First-principles data

RbClO3 in R3m / LAK / theoretical band gap 5.8 eV